Q: What does r²SCAN give for TiSc4B4N3 (P-3m1, #164) (spin-orbit: if heavy)?
A: The resistivity at 300 K of a square wire 8 nm wide in r2SCAN, with any correction for spin-orbit coupling is 47.8 μΩ cm.

Task: estimate the r²SCAN result for Sc3B4S (R-3m, #166) (spin-orbit: if heavy).
Answer: resistivity at 300 K of a square wire 8 nm wide in r2SCAN, with any correction for spin-orbit coupling 33.2 μΩ cm